tungsten vanadium tin sulfide WVSn2S8 in C2/m, -0.75% strain applied along the [010] axis
functional: LDA
N(E) within ~0.4 eV of E_F: 0.474 states/eV per atom

tungsten telluride W5Te8 in P-3m1
functional: PBE
N(E) within ~0.4 eV of E_F: 0.725 states/eV per atom

BaMoP2O8 in C2/m
functional: PBEsol
remark: doubtful
N(E) within ~0.4 eV of E_F: 0.244 states/eV per atom
degree of spin polarisation around E_F: 99.19 %

indium sodium oxide In3Na5O4 in Pmm2, under uniaxial strain of +1% in the [010] direction, other dimensions fixed
functional: r2SCAN+D3(BJ)
remark: doubtful
N(E) within ~0.4 eV of E_F: 0.118 states/eV per atom

manganese platinum antimonide MnPtSb in P42/mmc
functional: PBEsol
remark: doubtful
N(E) within ~0.4 eV of E_F: 0.496 states/eV per atom

scandium iron platinum phosphide ScFe3Pt3P4 in Amm2, NM calculation
functional: PBEsol
N(E) within ~0.4 eV of E_F: 0.581 states/eV per atom

niobium tungsten titanium selenide NbWTi2Se8 in P3m1, under an applied pressure of 6 GPa
functional: PBE+D3(BJ)
N(E) within ~0.4 eV of E_F: 0.439 states/eV per atom

Ta5CrC3N3 in Imm2
functional: PBEsol
N(E) within ~0.4 eV of E_F: 0.287 states/eV per atom

Zr2CN in P3m1
functional: r2SCAN+rVV10
N(E) within ~0.4 eV of E_F: 0.238 states/eV per atom

hafnium molybdenum nitride HfMo2N3 in C2/m, +1.6% strain applied along the [010] axis
functional: WC
N(E) within ~0.4 eV of E_F: 0.361 states/eV per atom

titanium vanadium aluminum carbide Ti3V3Al2C4 in P-3m1
functional: LDA
N(E) within ~0.4 eV of E_F: 0.410 states/eV per atom

tungsten molybdenum rhenium sulfide W2MoReS8 in Pmm2, +1.5% strain applied along the [100] axis
functional: PBE+D3(BJ)
N(E) within ~0.4 eV of E_F: 0.243 states/eV per atom
elastic strain energy: 2.216 meV/atom
uniaxial stress (tension positive): 2.563 GPa

tin platinum selenide SnPt3Se8 in C2/m, -1% (100) biaxial strain
functional: GFN1-xTB (tight binding)
N(E) within ~0.4 eV of E_F: 0.283 states/eV per atom

ZrWC in Ima2
functional: LDA
N(E) within ~0.4 eV of E_F: 0.480 states/eV per atom

zirconium tantalum niobium nitride ZrTaNbN3 in C2/c
functional: PBEsol
N(E) within ~0.4 eV of E_F: 0.347 states/eV per atom

manganese iron titanium oxide MnFeTi4O8 in F-43m, +2% (001) biaxial strain
functional: PBEsol
N(E) within ~0.4 eV of E_F: 0.630 states/eV per atom
degree of spin polarisation around E_F: -42.49 %
highest spin magnetic moment among all atomic sites: 4.184 Bohr magnetons
elastic strain energy: 4.513 meV/atom
average in-plane stress (tensile positive): 3.597 GPa

WMoP2I2 in Pmc21, -4.5% biaxial strain in the (010) plane, other dimensions held
functional: optB88-vdW
N(E) within ~0.4 eV of E_F: 0.559 states/eV per atom

tungsten molybdenum nitride W6MoN7 in P-6m2, +3% (11-20) biaxial strain
functional: PBEsol
N(E) within ~0.4 eV of E_F: 0.546 states/eV per atom
elastic strain energy: 38.20 meV/atom
average in-plane stress (tensile positive): 16.95 GPa

Sn5Cu3O8 in P4mm
functional: rev-vdW-DF2
N(E) within ~0.4 eV of E_F: 0.277 states/eV per atom

cobalt nickel silicide CoNi4Si10 in I4/mmm, -0.5% (001) biaxial strain
functional: PBE
N(E) within ~0.4 eV of E_F: 0.251 states/eV per atom
elastic strain energy: 0.389 meV/atom
average in-plane stress (tensile positive): -0.595 GPa

TiV3O8 in C2/m
functional: PBEsol
N(E) within ~0.4 eV of E_F: 0.504 states/eV per atom
degree of spin polarisation around E_F: 78.84 %
G_H: 113.7 GPa
polycrystalline Young's modulus (Hill): 294.9 GPa
highest spin magnetic moment among all atomic sites: 0.769 Bohr magnetons
Voigt-Reuss-Hill Poisson ratio ν_VRH: 0.297

Pb3C2Ge in P3m1
functional: r2SCAN
N(E) within ~0.4 eV of E_F: 0.217 states/eV per atom

molybdenum vanadium titanium selenide MoVTi2Se8 in P2/m, in the unit cell of MoVSn2Se8
functional: r2SCAN
N(E) within ~0.4 eV of E_F: 0.450 states/eV per atom
degree of spin polarisation around E_F: 58.99 %
highest spin magnetic moment among all atomic sites: 1.672 Bohr magnetons

ordered Ni2Si0.25Ge0.75 in P-6m2
functional: LAK
N(E) within ~0.4 eV of E_F: 0.534 states/eV per atom

hafnium germanide HfGe in Cmcm
functional: PBE
N(E) within ~0.4 eV of E_F: 0.348 states/eV per atom

Mo3SnS4Se4 in Pmm2
functional: PBE+D3(BJ)
N(E) within ~0.4 eV of E_F: 0.237 states/eV per atom

titanium vanadium aluminum nitride Ti2V2AlN3 in P63mc
functional: PBEsol
N(E) within ~0.4 eV of E_F: 0.560 states/eV per atom

Mn-Fe-Co-Pt compound MnFeCoPt in Pmm2
functional: RPBE
N(E) within ~0.4 eV of E_F: 1.002 states/eV per atom
highest spin magnetic moment among all atomic sites: 2.869 Bohr magnetons

ordered Hf0.5Zr0.5PdAl in P-62m
functional: PBE
N(E) within ~0.4 eV of E_F: 0.495 states/eV per atom

HgMn3Te4 in P-3m1, spins alternating (10-10) planes
functional: LDA
N(E) within ~0.4 eV of E_F: 0.713 states/eV per atom
highest spin magnetic moment among all atomic sites: 3.457 Bohr magnetons

W-Ru-Fe compound W2RuFe3 in Ama2, +1% (010) biaxial strain
functional: PW91
remark: doubtful
N(E) within ~0.4 eV of E_F: 1.141 states/eV per atom
degree of spin polarisation around E_F: 6.48 %
highest spin magnetic moment among all atomic sites: 1.305 Bohr magnetons

ordered NbWS3.5Se0.5 in Pm, -2.4% strain applied along the [100] axis
functional: PBE+D3(BJ)
remark: doubtful
N(E) within ~0.4 eV of E_F: 0.449 states/eV per atom